DFT results

LiAmSe2 (No. 166) | r2SCAN | saturation magnetization 0.72 T | spin polarization at EF 100 %
CrNiPd2 (No. 123) | r2SCAN | saturation magnetization 0.15 T | spin polarization at EF -33 %